First-principles data

We ran SevenNet-l3i5 (machine-learned potential) on MgTiCuZn (No. 216) ((110)-plane biaxial strain: +3%) and found that its energy relative to the unstrained structure is 12.53 meV/atom and its average in-plane stress (σxx + σyy)/2 (tensile > 0) is 4.050 GPa.